Simulation summary

Task: estimate the HSE06 on r²SCAN geometries result for a Zn atom (bonded to 4 O; 2.64 Å from the defect) at interstitial H (charge -1; as H on metal; nearest metals Zn at 1.6 Å, Zn at 1.7 Å, Zn at 2.6 Å, Zn at 2.6 Å and Zn at 2.8 Å) in amorphous indium-zinc oxide (1:3 In:Zn) (remark: such values missed their lab check; a learned potential made the glass; usually not the lowest form at this charge; includes a lasting rearrangement of the glass).
Answer: quadrupole coupling C_Q of ⁶⁷Zn 16.4 MHz

Task: estimate the HSE06 on r²SCAN geometries result for a Zn atom (bonded to 4 O; 3.87 Å from the defect) at an O vacancy holding one H (charge -1; as H on metal; the missing O was bonded to 2 In and 1 Ga; nearest metals Ga at 1.8 Å, In at 2.2 Å, Zn at 2.7 Å, Ga at 3.0 Å and In at 3.2 Å) in low-density non-crystalline InGaZnO4 (mass density 4.75 g/cm³) (remark: such values missed their lab check; a learned potential made the glass; it may ionize in a larger cell; metals trap two of the electrons, and in HSE06 such forms are almost never as stable as charge +1).
Answer: quadrupole coupling C_Q of ⁶⁷Zn 16.4 MHz

Q: What does HSE06 on r²SCAN geometries give for a Zn atom (bonded to 4 O at 1.91 to 2.05 Å) in amorphous indium-zinc oxide (1:2 In:Zn) (defect-free, quenched sample 2) (remark: such values missed their lab check; a learned potential made the glass)?
A: The quadrupole coupling C_Q of ⁶⁷Zn is 40.0 MHz.

Q: What does DFT-r2SCAN give for a Zn atom (bonded to 4 O; 3.50 Å from the defect) at interstitial H (charge +1; as a hydroxyl; nearest metals Ga at 2.5 Å, Zn at 2.6 Å, Ga at 2.8 Å, Ga at 3.4 Å and Zn at 3.5 Å) in amorphous gallium-zinc oxide (5:1 Ga:Zn) (remark: such values missed their lab check; a learned potential made the glass; includes a lasting rearrangement of the glass)?
A: The quadrupole coupling C_Q of ⁶⁷Zn is 22.5 MHz and the field-gradient asymmetry η is 0.88.

Q: What does HSE06 on r²SCAN geometries give for a Zn atom (bonded to 5 O at 1.93 to 2.44 Å) in amorphous In-Ga-Zn oxide (In:Ga:Zn = 3:1:2) (defect-free, quenched sample 3) (remark: such values missed their lab check; a learned potential made the glass)?
A: The quadrupole coupling C_Q of ⁶⁷Zn is -22.1 MHz.

Q: What does DFT-r2SCAN give for a Zn atom (bonded to 4 O; 2.64 Å from the defect) at interstitial H (charge -1; as H on metal; nearest metals Zn at 1.6 Å, In at 2.1 Å, Zn at 2.6 Å, Zn at 3.2 Å and Zn at 3.2 Å) in amorphous In-Zn oxide (In:Zn = 1:5) (remark: such values missed their lab check; a learned potential made the glass; usually not the lowest form at this charge)?
A: The quadrupole coupling C_Q of ⁶⁷Zn is 18.3 MHz and the field-gradient asymmetry η is 0.66.

Task: estimate the HSE06 on r²SCAN geometries result for a Zn atom (bonded to 4 O; 2.99 Å from the defect) at an O vacancy holding one H (charge -1; as H on metal; the missing O was bonded to 2 In and 2 Zn; nearest metals In at 2.2 Å, In at 2.2 Å, Zn at 2.5 Å, Zn at 2.9 Å and Zn at 3.0 Å) in amorphous In-Ga-Zn-O (In:Ga:Zn = 2:1:2) (remark: such values missed their lab check; a learned potential made the glass; it may ionize in a larger cell; metals trap two of the electrons, and in HSE06 such forms are almost never as stable as charge +1; includes a lasting rearrangement of the glass).
Answer: quadrupole coupling C_Q of ⁶⁷Zn 25.7 MHz

Q: What does HSE06 on r²SCAN geometries give for a Zn atom (bonded to 5 O; 3.18 Å from the defect) at interstitial H (charge -1; as H on metal; nearest metals In at 1.8 Å, Zn at 2.0 Å, In at 2.8 Å, Ga at 2.9 Å and Zn at 3.2 Å) in amorphous In-Ga-Zn-O (In:Ga:Zn = 1:3:2) (remark: such values missed their lab check; a learned potential made the glass; usually not the lowest form at this charge)?
A: The quadrupole coupling C_Q of ⁶⁷Zn is -22.9 MHz.

Task: estimate the LAK on r²SCAN geometries result for a Zn atom (bonded to 4 O; 3.89 Å from the defect) at interstitial H (charge -1; as H on metal; nearest metals In at 1.8 Å, In at 2.0 Å, Ga at 2.8 Å, Zn at 3.3 Å and Zn at 3.4 Å) in amorphous In-Ga-Zn oxide (In:Ga:Zn = 4:2:3) (remark: such values missed their lab check; a learned potential made the glass; usually not the lowest form at this charge; includes a lasting rearrangement of the glass).
Answer: quadrupole coupling C_Q of ⁶⁷Zn -25.7 MHz

Task: estimate the LAK on r²SCAN geometries result for a Zn atom (bonded to 4 O; 2.46 Å from the defect) at interstitial H (charge -1; as a hydroxyl; nearest metals Zn at 2.1 Å, In at 2.4 Å, Zn at 2.5 Å, Zn at 2.6 Å and Zn at 2.9 Å) in amorphous In-Ga-Zn-O (In:Ga:Zn = 5:1:6) (remark: such values missed their lab check; a learned potential made the glass; the structure isn't a minimum in HSE06; it may ionize in a larger cell; metals trap two of the electrons, and in HSE06 such forms are almost never as stable as charge +1; includes a lasting rearrangement of the glass).
Answer: quadrupole coupling C_Q of ⁶⁷Zn 15.6 MHz

Q: What does HSE06 on r²SCAN geometries give for a Zn atom (bonded to 5 O; 3.71 Å from the defect) at an O vacancy holding one H (charge -1; as H on metal; the missing O was bonded to 2 Ga and 1 Zn; nearest metals Ga at 1.8 Å, Zn at 1.9 Å, Ga at 2.7 Å, Ga at 3.1 Å and Ga at 3.4 Å) in amorphous In-Ga-Zn-O (In:Ga:Zn = 1:1:4) (remark: such values missed their lab check; a learned potential made the glass; it may ionize in a larger cell; metals trap two of the electrons, and in HSE06 such forms are almost never as stable as charge +1; the sign means little, as η is near 1)?
A: The quadrupole coupling C_Q of ⁶⁷Zn is -29.1 MHz.

Task: estimate the LAK on r²SCAN geometries result for a Zn atom (with a share of the trapped electrons; neighbours O at 1.94, 1.96 and 2.16 Å; nearest metal Zn at 2.53 Å; 2.77 Å from the defect) at interstitial H (charge -1; as a hydroxyl; nearest metals Ga at 2.5 Å, Zn at 2.8 Å, In at 2.9 Å, Ga at 3.0 Å and Zn at 3.3 Å) in amorphous In-Ga-Zn oxide (In:Ga:Zn = 1:1:2) (remark: such values missed their lab check; a learned potential made the glass; metals trap two of the electrons, and in HSE06 such forms are almost never as stable as charge +1; includes a lasting rearrangement of the glass).
Answer: quadrupole coupling C_Q of ⁶⁷Zn 22.9 MHz and field-gradient asymmetry η 0.76

Q: What does LAK on r²SCAN geometries give for a Zn atom (bonded to 4 O; 2.97 Å from the defect) at interstitial H (charge -1; as H on metal; nearest metals In at 1.9 Å, In at 1.9 Å, Zn at 3.0 Å, Ga at 3.3 Å and In at 3.4 Å) in amorphous In-Ga-Zn oxide (In:Ga:Zn = 2:2:1) (remark: such values missed their lab check; a learned potential made the glass; usually not the lowest form at this charge)?
A: The quadrupole coupling C_Q of ⁶⁷Zn is -26.8 MHz.

Task: estimate the r²SCAN with semicore states result for a Zn atom (bonded to 4 O at 1.99 to 2.04 Å) in amorphous Ga-Zn oxide (Ga:Zn = 2:1) (defect-free, quenched sample 1) (remark: such values missed their lab check; a learned potential made the glass).
Answer: quadrupole coupling C_Q of ⁶⁷Zn -10.4 MHz

Task: estimate the DFT-r2SCAN result for a Zn atom (neighbours O at 1.98, 2.00, 2.11, 2.14 and 2.24 Å; nearest metal Ga at 2.85 Å; 2.56 Å from the defect) at interstitial H (charge +1; as a hydroxyl; nearest metals Ga at 2.4 Å, In at 2.5 Å, Zn at 2.6 Å, In at 2.6 Å and Zn at 3.0 Å) in amorphous In-Ga-Zn-O (In:Ga:Zn = 2:1:1) (remark: such values missed their lab check; a learned potential made the glass).
Answer: quadrupole coupling C_Q of ⁶⁷Zn -9.0 MHz and field-gradient asymmetry η 0.65

Task: estimate the DFT-r2SCAN result for a Zn atom (bonded to 4 O; 2.55 Å from the defect) at interstitial H (charge -1; as H on metal; nearest metals Ga at 1.6 Å, Zn at 1.9 Å, Zn at 2.6 Å, Ga at 2.7 Å and Ga at 3.1 Å) in amorphous In-Ga-Zn-O (In:Ga:Zn = 1:3:6) (remark: such values missed their lab check; a learned potential made the glass; usually not the lowest form at this charge).
Answer: quadrupole coupling C_Q of ⁶⁷Zn -17.8 MHz and field-gradient asymmetry η 0.76

Q: What does LAK on r²SCAN geometries give for a Zn atom (bonded to 4 O; to 5 O without the defect; 2.66 Å from the defect) at an O vacancy (charge +2; the missing O was bonded to 2 In and 2 Zn; nearest metals Zn at 2.2 Å, Zn at 2.7 Å, In at 2.9 Å, Ga at 3.1 Å and Ga at 3.1 Å) in amorphous In-Ga-Zn-O (In:Ga:Zn = 3:1:1) (remark: such values missed their lab check; a learned potential made the glass)?
A: The quadrupole coupling C_Q of ⁶⁷Zn is 11.3 MHz.

Q: What does r²SCAN with semicore states give for a Zn atom (bonded to 4 O at 1.88 to 2.01 Å) in amorphous Ga-Zn oxide (Ga:Zn = 1:1) (defect-free, quenched sample 2) (remark: such values missed their lab check; a learned potential made the glass)?
A: The quadrupole coupling C_Q of ⁶⁷Zn is -20.6 MHz.

Task: estimate the HSE06 on r²SCAN geometries result for a Zn atom (bonded to 4 O at 1.89 to 2.10 Å) (the lower in coupling of 2 such) in amorphous gallium-zinc oxide (1:5 Ga:Zn) (defect-free, quenched sample 2) (remark: such values missed their lab check; a learned potential made the glass).
Answer: quadrupole coupling C_Q of ⁶⁷Zn -21.0 MHz

Task: estimate the DFT-r2SCAN result for a Zn atom (bonded to 4 O; 2.91 Å from the defect) at interstitial H (charge -1; as a hydroxyl; nearest metals In at 2.6 Å, In at 2.7 Å, In at 2.7 Å, Zn at 2.9 Å and Zn at 3.1 Å) in amorphous In-Zn oxide (In:Zn = 1:1) (remark: such values missed their lab check; a learned potential made the glass; metals trap two of the electrons, and in HSE06 such forms are almost never as stable as charge +1; includes a lasting rearrangement of the glass).
Answer: quadrupole coupling C_Q of ⁶⁷Zn 12.7 MHz and field-gradient asymmetry η 0.32

Q: What does r²SCAN with semicore states give for a Zn atom (bonded to 5 O at 1.92 to 2.17 Å) in amorphous In-Ga-Zn-O (In:Ga:Zn = 1:4:1) (defect-free, quenched sample 2) (remark: such values missed their lab check; a learned potential made the glass)?
A: The quadrupole coupling C_Q of ⁶⁷Zn is 19.9 MHz.

Task: estimate the DFT-r2SCAN result for a Zn atom (bonded to 6 O at 1.98 to 2.43 Å) in amorphous In-Ga-Zn-O (In:Ga:Zn = 5:1:3) (defect-free, quenched sample 1) (remark: such values missed their lab check; a learned potential made the glass).
Answer: quadrupole coupling C_Q of ⁶⁷Zn -6.9 MHz and field-gradient asymmetry η 0.86